With r2SCAN, we obtain for As2AuCaLaPt [#51] a bulk modulus of 87 GPa. Calculations on CoGd [#141] with r2SCAN yield a bulk modulus of 53 GPa. Calculations on CrLi2O3 [#70] with r2SCAN+U yield a bulk modulus of 128 GPa. With r2SCAN, we obtain for Ni3AuS4 [R-3m] a bulk modulus of 101 GPa. Calculations on LiN2P [#29] with r2SCAN yield a bulk modulus of 144 GPa. Calculations on IrMnRh [#123] with r2SCAN yield a bulk modulus of 234 GPa. Calculations on Hg4Pd3 [#123] with r2SCAN+rVV10 yield a bulk modulus of 115 GPa. With r2SCAN+rVV10, we obtain for AsB3O6 [#146] a bulk modulus of 35 GPa.